First-principles data

Crystal, System, Method, Remark, Result
a 6-layer stack of BN in Ab Bc Ca Bc Ab Bc stacking, "sites lettered from the bottom, anions in capitals", optB86b-vdW, not checked against measurements, atom-averaged electrostatic potential of layer 2 minus that of layer 1 (counting from the bottom) 163.2 mV; atom-averaged electrostatic potential of layer 3 minus that of layer 2 (counting from the bottom) 141.2 mV; atom-averaged electrostatic potential of layer 4 minus that of layer 3 (counting from the bottom) -140.2 mV; atom-averaged electrostatic potential of layer 5 minus that of layer 4 (counting from the bottom) -141.8 mV; atom-averaged electrostatic potential of layer 6 minus that of layer 5 (counting from the bottom) 112.5 mV
a 5-layer stack of InSe in AbbA BccB AbbA CaaC AbbA stacking, "sites lettered from the bottom, anions in capitals", HSE06 on r²SCAN+rVV10 geometries, not checked against measurements, atom-averaged electrostatic potential of layer 2 minus that of layer 1 (counting from the bottom) 13.5 mV; atom-averaged electrostatic potential of layer 3 minus that of layer 2 (counting from the bottom) 0.9 mV; atom-averaged electrostatic potential of layer 4 minus that of layer 3 (counting from the bottom) -1.0 mV; atom-averaged electrostatic potential of layer 5 minus that of layer 4 (counting from the bottom) -14.0 mV
5-layer MoSe2 in the AbA CaC AbA BcB CaC stacking sequence, "registry given bottom first, anions in caps", HSE06 on r²SCAN+rVV10 geometries, not checked against measurements, atom-averaged electrostatic potential of layer 2 minus that of layer 1 (counting from the bottom) 53.2 mV; atom-averaged electrostatic potential of layer 3 minus that of layer 2 (counting from the bottom) -46.6 mV; atom-averaged electrostatic potential of layer 4 minus that of layer 3 (counting from the bottom) -48.3 mV; atom-averaged electrostatic potential of layer 5 minus that of layer 4 (counting from the bottom) -54.6 mV
6-layer WS2 in AbA BcB CaC BcB AbA BcB stacking, "registry given bottom first, anions in caps", r²SCAN+rVV10, not checked against measurements, atom-averaged electrostatic potential of layer 2 minus that of layer 1 (counting from the bottom) -46.4 mV; transferred electron density Δn from layer 1 (lower) to layer 2 (upper) 1.64 ×10¹² cm⁻²; atom-averaged electrostatic potential of layer 3 minus that of layer 2 (counting from the bottom) -54.2 mV; transferred electron density Δn from layer 2 (lower) to layer 3 (upper) 1.71 ×10¹² cm⁻²; atom-averaged electrostatic potential of layer 4 minus that of layer 3 (counting from the bottom) 54.7 mV; transferred electron density Δn from layer 3 (lower) to layer 4 (upper) -1.71 ×10¹² cm⁻²